DFT results

Task: estimate the RPBE result for interstitial C at the asymmetric 52.2° grain boundary (3 -4 0)/(2 -11 10) (Σ75) in fcc Ir (site ranked 51 of 160 from the most stable by a learned potential, 0.9 solute atoms per nm²) (remark: not checked against measurements).
Answer: energy change on moving the solute from its most stable site in bulk Ir to this site (negative if bound) -0.92 eV